{"formula": "Al6GaP3As4", "sg": "R3m", "xc": "HSE06", "formation energy [eV per atom]": -0.64}
{"formula": "CdHgC4N4Se4", "sg": "I-4", "xc": "r²SCAN", "formation energy [eV per atom]": 0.21}
{"formula": "lanthanum platinum gallium nitride (LaPtGaN)", "sg": "P4/nmm", "xc": "r²SCAN", "formation energy [eV per atom]": -1.15}
{"formula": "Nb3RuCN2", "sg": "Immm", "xc": "HSE06", "formation energy [eV per atom]": -0.68}
{"formula": "La-Hf-Zn compound LaHf2Zn", "sg": "P4/mmm", "xc": "SevenNet-l3i5 (machine-learned potential)", "formation energy [eV per atom]": 0.06}
{"formula": "calcium ruthenium nitride (Ca2RuN2)", "sg": "I4/mmm", "xc": "r²SCAN", "formation energy [eV per atom]": -0.74}
{"formula": "La-Pt-Sn compound La2PtSn3", "sg": "Imm2", "xc": "r²SCAN", "formation energy [eV per atom]": -0.87}
{"formula": "InPS3", "sg": "C2/m", "xc": "r²SCAN+D4", "remark": "doubtful: it includes the strain energy of another functional's geometry", "formation energy [eV per atom]": -0.29}
{"formula": "In2Ga3AsBi4", "sg": "Imm2", "xc": "r²SCAN+rVV10", "remark": "doubtful: it includes the strain energy of another functional's geometry", "formation energy [eV per atom]": -0.04}
{"formula": "B2 AuZn", "sg": "Pm-3m", "xc": "RPA@r²SCAN", "formation energy [eV per atom]": -0.25, "expt.": "formation enthalpy -46.1 kJ/mol (298 K)"}
{"formula": "Hg8SSe7", "sg": "P3m1", "xc": "GGA-PBEsol", "formation energy [eV per atom]": -0.20}
{"formula": "AuRhIn2", "sg": "P4/mmm", "xc": "SevenNet-0 (machine-learned potential)", "formation energy [eV per atom]": -0.23}